According to rev-vdW-DF2//r2SCAN+rVV10, the etch step F(g) → F (on the site's own Sn), with none of the surface's bonds parted (the first reaction of F• near the Sn-Si back bond of (*Si)2SnF2; once the site has reacted with 1 F2; Sn in place of the reacting Si atom) on Si(100)-(2×1), with one F on each dimer atom (1.18 nm² cell) (remark: r2SCAN+rVV10 missed its lab check on barriers; a barrierless path may exist; another bond may react more easily; its electronic state is in doubt; semilocal DFT tends to lower or remove radicals' barriers; the etchant has already bound at the start; the saddle covers only part of the step; the saddle may be that of another motion) has an energy barrier for the back reaction of 0.09 eV.
According to HSE06-D3(BJ)//r2SCAN+rVV10, the etch step *Al + *NH2 + HF(g) + NH3(g) → *Al-F + NH3(g) + NH3(g) (HF turning NH2 into NH3, with NH3 as the proton's relay) on (10-10) surface of AlN with one NH2 bonded to each outermost aluminum atom and one H to each outermost nitrogen atom (0.93 nm² supercell) (remark: not checked against measurements; a barrierless path may exist; a higher saddle may lie on the way; the saddle covers only a later part of the step; the saddle covers only part of the step) has a reverse barrier from the adsorbed products of 0.39 eV.